DFT results

When an unsaturated bond on a Ga atom bonded to three As atoms, close to the interface of Al$_{2}$O$_{3}$ on In$_{0.5}$Ga$_{0.5}$As(110) (1.2 Å into the In0.5Ga0.5As from interface 1, the upper (110) face of In0.5Ga0.5As against Al2O3, total charge 0, reaction: Ga• + H2 → Ga-H + H) is calculated with HISS (remark: one path at one site in one model; the released atom ends up bonded, not free; not checked against measurements), the energy of the initial state relative to the neutral dangling bond alone and H2 in the gas is 0.22 eV and the energy of the transition state relative to the neutral dangling bond alone and H2 in the gas is 1.07 eV.